Simulation summary

With DFT-r2SCAN, we obtain for EuGe(PO4)2 (C2/m) an energy of formation of -2.51 eV per atom.

Calculations on Y3CoSi3 (C2/m) with DFT-r2SCAN yield a field gradient Vzz (Co) of -4.99 ×10²¹ V/m², a field gradient's asymmetry (Co) of 0.83, a quadrupole coupling size (Co) of 50.7 MHz and a highest NQR line (Co) of 10.1 MHz.